First-principles data

Compound	System	Method	Remark	C_Q (e²qQ/h) of ⁷¹Ga [MHz]
a-InGaZnO₄ (low density, 5.24 g/cc)	Ga atom (bonded to 4 O at 1.83 to 1.86 Å), defect-free, melt-quenched sample 2	r²SCAN with semicore states	such values missed their lab check; a learned potential made the glass	13.8